Computed values

r²SCAN run on Sr5N2Se2 [C2/m], +1.5% biaxial strain in the (001) plane finished: electron effective mass = 0.28 m_e
r2SCAN+D3(BJ) run on Bi₂Sr₃S₄Te₂ [R3̄m] finished: electron effective mass = 0.22 m_e
mBEEF run on CuCNS [P63mc] finished: direction-averaged hole mass m_h (harmonic mean) = 0.899 m_e
r²SCAN run on SnAsTe₃ [P2₁/m] finished: near-Fermi-level density of states (DOS, window half-width ≈ 0.2 eV) = 0.419 states/eV per atom